Computed values

4H-CSi (space group P63mc, no. 186), interstitial hydrogen complexed with boron incorporated on the carbon sublattice (H_i–B_C), 4H polytype, charge -1, spin 1/2, on the quasi-cubic site of C, about Cs symmetry, nucleus: C with 4 Si at 1.87 to 1.88 Å, 3.45 Å from the atom with the most spin by r2SCAN on HSE06 geometries (remark: this charge is never the stable one; in a test radical the isotropic part was over 25% off the all-electron value) => isotropic ¹³C hyperfine coupling a 44.6 MHz, axial ¹³C hyperfine coupling b (A∥ = a + 2b) 1.71 MHz